formula  space group  case  theory  CBM effective mass [mₑ]
ordered Ge1.5Si1.5N4  #44  (100)-plane biaxial strain: +2.25%  r²SCAN  0.38
GaTiTaO6  P42nm  at 7.5 GPa  GGA-PBE  1.01
AlGa3O6  R3  +1.6% biaxial strain in the (10-10) plane  GGA-PBEsol  0.26
Cs2CdPbBr6  Fm-3m  +2% biaxial strain in the (001) plane, other dimensions held  GGA-PBEsol  0.27